reaction H2* + Br* → HBr* + H* on Sc/Si-terminated ScSi(010) (axes c < a < b) by harmonic transition-state theory on rev-vdW-DF2 (remark: this method missed its lab check on barriers; probably too high; no saddle, and the path may rise further) -> log10 of the forward rate constant in site⁻¹ s⁻¹ at 200 °C and unit coverages -8.9, log10 of the forward rate constant in site⁻¹ s⁻¹ at 300 °C and unit coverages -5.1, log10 of the forward rate constant in site⁻¹ s⁻¹ at 400 °C and unit coverages -2.5
reaction Ir(C2H4)2(Cp)* + O* → Ir(C2H4)2* + cyclo[CH(O)CHCHCHCH]* on Ir(111) precovered with 5.0 O per nm², simulation cell of 1.61 nm² in the surface plane by harmonic transition-state theory on RPBE//rev-vdW-DF2 (remark: the path may rise further; only an estimate, as no saddle converged; may be too fast, as any rise to the separated fragments isn't counted) -> log10 of the forward rate constant in site⁻¹ s⁻¹ at 200 °C and unit coverages -4.0, log10 of the forward rate constant in site⁻¹ s⁻¹ at 300 °C and unit coverages -0.9, log10 of the forward rate constant in site⁻¹ s⁻¹ at 400 °C and unit coverages 1.3
loss of one H atom from adsorbed HCOOH to the Rh(100) surface, leaving HCOO* and H* by harmonic transition-state theory on optB88-vdW//rev-vdW-DF2 (remark: the same calculation in rev-vdW-DF2 missed its lab check on barriers) -> log10(k_1/s⁻¹), forward step, T = 200 °C 10.5, log10(k_1/s⁻¹), forward step, T = 300 °C 10.9, log10(k_1/s⁻¹), forward step, T = 400 °C 11.2, log10 of the reverse reaction rate per site in s⁻¹ at unit coverages and 300 °C 4.5, log10 of the reactive sticking coefficient at 300 °C 0.0
CH₃CH(CH₂)CH₃* → CH₃C(CH₂)CH₃* + H* step on a θ-CuAl₂(101) slab with mixed Al/Cu termination by harmonic transition-state theory on optB88-vdW//rev-vdW-DF2 (remark: the same calculation in rev-vdW-DF2 missed its lab check on barriers) -> log10(k_1/s⁻¹), forward step, T = 200 °C 2.7, log10(k_1/s⁻¹), forward step, T = 300 °C 4.4, log10(k_1/s⁻¹), forward step, T = 400 °C 5.7, log10 of the reverse reaction rate per site in s⁻¹ at unit coverages and 300 °C 7.2
H–I bond cleavage in adsorbed HI, leaving H* and I*, on CoSi₂(111) with Si termination by harmonic transition-state theory on r²SCAN+rVV10//rev-vdW-DF2 (remark: the same calculation in rev-vdW-DF2 missed its lab check on barriers; probably too high; no saddle, as the path falls straight to the products) -> log10(k_1/s⁻¹), forward step, T = 200 °C 13.0, log10(k_1/s⁻¹), forward step, T = 300 °C 13.1, log10(k_1/s⁻¹), forward step, T = 400 °C 13.1, log10 of the reverse reaction rate per site in s⁻¹ at unit coverages and 300 °C -1.5, log10 of the reactive sticking coefficient at 300 °C -0.1
HfNF* → HfN* + F* on the Hf/N-terminated HfN(100) surface by harmonic transition-state theory on r²SCAN+rVV10//rev-vdW-DF2 (remark: the same calculation in rev-vdW-DF2 missed its lab check on barriers) -> log10(k_1/s⁻¹), forward step, T = 200 °C -0.1, log10(k_1/s⁻¹), forward step, T = 300 °C 2.1, log10(k_1/s⁻¹), forward step, T = 400 °C 3.7, log10 of the reverse reaction rate per site in s⁻¹ at unit coverages and 300 °C 5.9
reaction Sc(acac)3* → Sc(acac)2* + acac* on Al/Sc-terminated Al3Sc(111) precovered with 6.9 H per nm², 2.03 nm² cell, acac: acetylacetonate by harmonic transition-state theory on rev-vdW-DF2 (remark: this method missed its lab check on clean surfaces' barriers; the search may have missed a lower arrangement of the layer; DFT didn't follow the whole path; may be too fast, as any rise to the separated fragments isn't counted) -> log10(k_1/s⁻¹), forward step, T = 200 °C 1.4, log10(k_1/s⁻¹), forward step, T = 300 °C 3.6, log10(k_1/s⁻¹), forward step, T = 400 °C 5.2, log10 of the reactive sticking probability at 300 °C, assuming no blocking by the layer -0.1
reaction Al(CH3)* → Al* + CH3* on Al-terminated D023-ZrAl3(110) by harmonic transition-state theory on RPBE//rev-vdW-DF2 -> log10(k_1/s⁻¹), forward step, T = 200 °C 2.7, log10(k_1/s⁻¹), forward step, T = 300 °C 4.3, log10(k_1/s⁻¹), forward step, T = 400 °C 5.5, log10 of the reverse reaction rate per site in s⁻¹ at unit coverages and 300 °C 5.9